At the r²SCAN level, LuPt (space group Pnma) shows a nearest neighbours (Lu–Pt) of 2.82 Å.
According to r²SCAN, Ba2ScTiS6 (space group R-3m) has a nearest neighbours (Ti–S) of 2.36 Å, a nearest neighbours (Sc–S) of 2.49 Å and a nearest neighbours (Ba–S) of 3.38 Å.